Computed values

PBEsol run on cubic GaCoRhMn in F-43m, cubic finished: elastic constant C12 = 178.3 GPa, elastic constant C44 = 131.7 GPa, largest spin moment on one atom = 3.036 μB, Poisson's ratio (Hill average) = 0.311, longitudinal speed of sound in a polycrystal = 5.921 km/s, transverse speed of sound in a polycrystal = 3.098 km/s
r2SCAN run on rhombohedral CoRh₂Ru in R-3m, rhombohedral finished: elastic constant C12 = 165.3 GPa, elastic constant C13 = 136.1 GPa, elastic constant C33 = 502.1 GPa, elastic constant C44 = 54.91 GPa, largest spin moment on one atom = 2.114 μB, Poisson's ratio (Hill average) = 0.351